DFT results

Crystal  Space group  System  Theory  Remark  Result
Ru2Al3 intermetallic  I4/mmm, no. 139  cobalt on the aluminum site, Al site with multiplicity 2 and Wyckoff letter a  r²SCAN + defect scattering theory  not checked against measurements; it's magnetic in only some functionals  orientationally averaged specific residual resistivity (dilute limit) 37.5 μΩ cm per at.%; Δρ0,a/c in the dilute limit 30.1 μΩ cm per at.%; Δρ0,c per at.% in the dilute limit 52.2 μΩ cm per at.%
V_O + 2 H near the a-Al2O3/a-InGaZnO4 interface  -  at a depth of 2.4 Å in amorphous InGaZnO4 from interface 1  HSE06  one site in one model; the passivant doesn't stay bonded at the defect  net spin moment, q = +4 0.00 Bohr magnetons
polar tetragonal (P4mm) BaTiO3(001) slab between the (001) faces of two short-circuited platinum electrodes  -  9 cation planes thick, ending in BaO, fcc Pt strained to fit the film, abrupt single-domain model  PBEsol on r²SCAN+rVV10 geometries  the same calculation in r2SCAN+rVV10 missed its lab check; the film is so thin that its interfaces distort its middle; includes any change in the interface's bonding  change in electron barrier height on polarisation reversal (pointing away from the electrode minus towards it) -0.23 eV
Pd on free-standing pristine 1L h-BN under +4% biaxial strain (tensile)  -  -  HSE06+rVV10 on r²SCAN+rVV10 geometries  the same calculation in r2SCAN+rVV10 missed its lab check  binding energy at the global-minimum site with respect to the free atom, positive if bound 1.17 eV; energy at the penetration transition state, referenced to the free atom 5.05 eV
Pca2_1 HfO2 (101) slab in vacuum (8 cation layers)  -  polar direction c, O → 2 Cl exchanges at a density of 1 per 36 Å² per surface, face signs follow the as-cut polarization  r²SCAN on r²SCAN+rVV10 geometries  not checked against measurements; the film left that phase as it relaxed, and what it became depends on the search  area-normalized excess energy ΔE/2A (average of both faces, relative to the crystal and free HCl and H2O at 0 K) 0.679 J m⁻²; formation energy relative to bulk monoclinic P21/c and gas-phase HCl and H2O at 0 K 254.6 meV per cation; ΔE per O → 2 Cl exchange vs. the bare slab (HCl in, H2O out, negative if favorable) -3.223 eV; vacuum level difference between the polar faces (positive minus negative) -0.01 eV
the reaction CH3C(CH)C(CH2)(CH3)O* + O* → CH3C(C)C(CH2)(CH3)O* + OH* on Ru(0001)  -  -  harmonic transition-state theory on optB88-vdW//rev-vdW-DF2  the same calculation in rev-vdW-DF2 missed its lab check on barriers  log10 of the forward reaction rate per site in s⁻¹ at unit coverages and 200 °C -0.4; log10 of the forward reaction rate per site in s⁻¹ at unit coverages and 300 °C 2.0; log10 of the forward reaction rate per site in s⁻¹ at unit coverages and 400 °C 3.7; log10 of the reverse rate coefficient in s⁻¹ per surface site at 300 °C, for unit coverages of the reacting species 3.1
otherwise H-covered Si(001)-2×1  -  reaction P(SiH3)3(g) → P(SiH3)2* + SiH3* (dissociative adsorption) at the two atoms of one dimer (bare Si and bare Si), 2.36 nm² cell  r²SCAN+rVV10  -  d_P-Si (new bond, final state) 2.28 Å; new Si-Si bond length in the product 2.34 Å
gaseous AuBr3  -  name: gold tribromide  ωB97M-V//ωB97X-D3(BJ)  not checked against measurements  adiabatic ionization energy (rearranged cation) 8.94 eV; EA_vert 4.18 eV; adiabatic electron affinity (AEA) 4.52 eV; vertical detachment energy of the anion 4.78 eV